Simulation summary

At the SevenNet-l3i5 (machine-learned potential) level, VMo4Si3 (I4/mcm) shows a ΔEf of -0.5 eV atom⁻¹. At the PET-OMat-S (machine-learned potential) level, Sn4MnTe5 (I4, tetragonal) (remark: not the ground state) shows a ΔEf of -0.2 eV atom⁻¹. At the HSE06 level, ZnAgRbS2 (Cmme, orthorhombic) shows a ΔEf of -0.8 eV atom⁻¹. According to r2SCAN, AlCu2Ag2 (P3m1, trigonal) has a ΔEf of 0.0 eV atom⁻¹. According to r2SCAN+SOC, BiAgMg (F-43m, cubic) (remark: doubtful: it includes the strain energy of another functional's geometry) has a ΔEf of -0.1 eV atom⁻¹. At the optB88-vdW level, W3GeSi5 (I4mm, tetragonal) (remark: doubtful: it includes the strain energy of another functional's geometry) shows a ΔEf of 0.0 eV atom⁻¹. According to rev-vdW-DF2, PdTi (P4/mmm, tetragonal) (remark: doubtful: it includes the strain energy of another functional's geometry) has a ΔEf of -0.5 eV atom⁻¹. According to MACE-MPA-0 (machine-learned potential), Nb5S2 (I4/mmm, tetragonal) has a ΔEf of -0.6 eV atom⁻¹.